At the LDA level, Cd2SSe in P4/mmm, No. 123 shows a formation energy of -0.51 eV/atom.
According to PBEsol, Ta3Nb3AsP5 in Cm has a formation energy of -0.99 eV/atom.
At the r2SCAN level, BiS4Ta in Cm, No. 8 (remark: doubtful) shows a density of states within about 0.2 eV of the Fermi level of 0.220 states/eV per atom.
At the PBEsol level, a (001)-oriented surface of VF2 (vanadium(II) fluoride) in P4_2/mnm, No. 136 (6.5 Å film) shows a work function of 2.43 eV.
At the LDA level, a neutral Al monovacancy (next to 3 As and 1 P) in Al2AsP in P3m1, No. 156 (32-atom cell) shows a mean outward shift of the defect site's first shell of neighbours of -0.079 Å and a largest shift of a host atom of 0.172 Å.
According to PBE+D3(BJ), a sheet of PbCdTe2 in R3m (1 layer) (remark: doubtful) has an electron affinity of 4.38 eV.
According to PBE+D3(BJ), a neutral Ti interstitial in Br3Cl3TiZr in P31m, No. 157 (24-atom cell) has a density of states within about 0.4 eV of the Fermi level of 0.499 states/eV per atom, a spin polarisation near the Fermi level of 62.26 %, a net spin moment of the cell of 5.451 μB and a largest spin moment on one atom of 1.600 μB.
According to PBE+D3(BJ), a sheet of W2S3Se in Cm (2 layers) has a cleavage energy of 0.58 J/m2.
According to PET-MAD-S 1.6+D3(BJ) (machine-learned potential), As substituting for Te (site 1 of 6) in CdHgZnTe3 in P1 (1 in 18) has a substitution energy of 0.98 eV.
At the PET-OMAD-S (machine-learned potential) level, a (11-20)-oriented surface of C4GeSi3Sn2 in P3m1, No. 156 (6.9 Å film) shows a surface energy of 1.29 J/m2.
According to PBEsol, a (11-20)-oriented surface of CdSSeZn in R3m, No. 160 (8.0 Å film) has a surface energy of 0.29 J/m2.
At the AM05 level, NiPdSi2 in Pmn2_1, No. 31 shows a density of states within about 0.2 eV of the Fermi level of 0.248 states/eV per atom.
According to PBEsol, a (010)-oriented surface of M-yttrium tantalate in C2/c, No. 15 (11.1 Å film) has an ionization energy of 6.97 eV.
According to r2SCAN, a (110)-oriented surface of MoSi4W in Cmme, No. 67 (5.9 Å film) has a work function of 4.91 eV.
According to EAM (force field), the (001) surface of WMo in Imma (4.5 Å film) has a surface energy of 2.38 J/m2.
At the PET-OMat-S (machine-learned potential) level, neutral Cu in an interstitial position in HfO8Ti2Zr in P2, No. 3 (36-atom cell, from the pure elements) shows a formation energy of 2.05 eV.
At the HSE06@PBE level, a sheet of Sn2SSe shows a theoretical band gap of 1.23 eV.
According to PBEsol, Li2NaHg in Fm-3m has a density of states within about 0.4 eV of the Fermi level of 0.451 states/eV per atom.
According to PET-OMat-S (machine-learned potential), SSe3 in Im-3m, No. 229 (remark: doubtful: the cell and its end members may not have kept one structure) has an energy of mixing from Se and S in the Pm-3m structure of 16.02 meV/atom.
At the LAK level, neutral Si on the Sn site (site 3 of 3) in Si3Sn in R3, No. 146 (24-atom cell, Si-rich) (remark: doubtful: it includes the strain energy of another functional's geometry) shows a formation energy of 0.51 eV.
At the PBE level, CCr4Mo4N7 in P3m1, No. 156 (remark: doubtful) shows a formation energy of -0.38 eV/atom.
At the HSE06 level, a 2D sheet of Cl2NbS2 in C2/m, No. 12 (2 layers) shows an electron affinity of 3.66 eV.
At the PBEsol level, Ag6Al5InO12 in P-31m, No. 162 shows a mean electron effective mass of 0.46 m_e.
At the SevenNet-l3i5 (machine-learned potential) level, Ba6BiGaO2 in P4/mmm, No. 123 shows a formation energy of -1.38 eV/atom.